| formula | system | theory | remark | net Rh GPC at 100 °C [atoms/nm²] | net Rh GPC at 200 °C [atoms/nm²] | net Rh GPC at 300 °C [atoms/nm²] |
|---|---|---|---|---|---|---|
| Rh(acac)(cod)–purge–H2O–purge sequence for thermal ALD of Rh on Rh(111) | doses: 10 Pa for 2 s then 100 Pa for 10 s, with 5 s purges, acac: acetylacetonate, cod: 1,5-cyclooctadiene | a mean-field microkinetic model on rev-vdW-DF2 (worse than guessing on published processes) | this model missed its lab check; the model has no sink for the precursor's carbon, so any that stays limits growth; no growth of Rh, with solid C favoured; that may be false, as this functional puts deposition too far uphill | 0.00 | 0.00 | 0.00 |